When Rh₅Sc₂Si₃ [No. 36] is calculated with r²SCAN, the plasma frequency is 2.05 eV, the Fermi-surface rms average of vF is 2.57 ×10⁵ m/s, the resistivity–mean free path product (ρλ) is 31.8 ×10⁻¹⁶ Ω m², the ωp,min is 0.81 eV, the maximum Drude plasma frequency is 2.69 eV and the best-axis ρλ is 19.7 ×10⁻¹⁶ Ω m².